Computed values

We ran vdW-DF3-opt2 on the (010) surface of HgZn2Te3 (space group Imm2) (13.2 Å film) and found that its surface energy per unit area is 0.38 J m-2.

When Sc4SbTe3 (space group I4/mmm) is calculated with DFT (r2SCAN), the heat of formation is -1.27 eV/atom.

We ran DFT-PBEsol on Rh_Ge (4-fold site) in γ-Ge3N4 (space group Fd-3m) (1 in 12) (remark: doubtful: the moment doesn't fit the electron count, so bands are partly filled on this k-mesh) and found that its net μ_spin per cell is 0.549 μ_B and its maximum atom-resolved spin moment is 0.250 μ_B.

We ran DFT-PBEsol on the (10-11) surface of Fe2Sb3 (space group R-3c) (7.8 Å film) and found that its mean nearest-neighbour distance is 2.476 Å, its z_max − z_min of the slab's atomic positions is 6.645 Å and its shortest interatomic distance is 2.407 Å.

When Zr12Ir2TeSe3 (space group P-6) is calculated with DFT-PBEsol, the average DOS within approximately ±0.4 eV of the Fermi level is 0.686 states/eV per atom and the ΔH_mix relative to Zr6IrTe2 (P-62m) and Zr6IrSe2 (P-62m) is 4.353 meV per atom.

When ScPtGaAl (space group Cmc21) is calculated with DFT (r2SCAN), the unit cell dimension a is 4.185 Å, the unit cell dimension b is 9.759 Å and the lattice parameter c is 6.674 Å.

We ran DFT-PBEsol on the (100) surface of V2MoO6 (space group P42/mnm) (4.7 Å film) and found that its work function φ is 5.47 eV.

When the (0001) surface of CsMo3S3 (space group P63/m) (8.8 Å film) is calculated with WC (remark: doubtful: it includes the strain energy of another functional's geometry), the surface energy per unit area is 0.96 J m-2.

We ran hybrid DFT (HSE06) on Cs2Rb2RhO4 (space group Cm) and found that its photon energy at which the absorption coefficient reaches 10 μm⁻¹ is 2.728 eV, its reflectance R at λ = 589 nm is 12.68 %, its real part of the complex refractive index at 589 nm is 2.106, its extinction coefficient k at 589 nm is 0.000, its real part of the complex refractive index at 193 nm is 2.057 and its extinction coefficient k at 193 nm is 0.484.

When Ge_Sb (site 4 of 6) in In2GaAl3Sb6 (space group Pm) (1 in 24) is calculated with DFT (r2SCAN), the unit cell dimension a is 7.691 Å, the unit cell dimension b is 4.428 Å, the lattice parameter c is 10.87 Å, the average bond length at the dopant site (4 nearest neighbors) is 2.511 Å and the change in cell volume per atom is -0.908 %.

When the (11-20) surface of Rb2AgRhCl6 (space group P-3m1) (10.4 Å film) is calculated with DFT (LDA) (remark: doubtful: it includes the strain energy of another functional's geometry), the surface energy per unit area is 0.24 J m-2.

When the (110) surface of Sc4RhGa3 (space group P4/mmm) (4.7 Å film) is calculated with HSEsol (remark: doubtful: it includes the strain energy of another functional's geometry), the surface energy per unit area is 1.49 J m-2.

When an isolated sheet of Sn2WMo2S10 (space group Cm) (1 layer) is calculated with r2SCAN+D3(BJ), the E_vac − E_CBM is 5.47 eV.

When InGaAl4P2As4 (space group C2/m) is calculated with DFT-PBEsol, the volume per atom is 18.2 Å³ per atom.

We ran DFT-PBEsol on IrP2 (space group P21/c) and found that its heat of formation is -0.79 eV/atom.

We ran DFT (LDA) on ordered Cs1.75K0.25CdPb (space group P1) (far pair) (remark: doubtful: it includes the strain energy of another functional's geometry) and found that its pair association energy (negative favors association) is -0.014 eV.